Simulation summary

1. a-InGaZnO<sub>4</sub>, In atom (neighbours O at 2.06, 2.12, 2.15, 2.20 and 2.31 Å; nearest metal In at 3.27 Å; 4.99 Å from the defect) at an O vacancy (charge +1; the missing O was bonded to 1 In and 3 Zn; nearest metals Zn at 1.9 Å, Zn at 2.0 Å, In at 2.2 Å, Zn at 2.4 Å and Ga at 3.4 Å): r²SCAN (remark: a learned potential made the glass; it may ionize in a larger cell; this form is never the stable one in HSE06) net s spin on the atom (in its PAW sphere) 0.008 electrons, net p spin on the atom (in its PAW sphere) 0.002 electrons, net d spin on the atom (in its PAW sphere) 0.000 electrons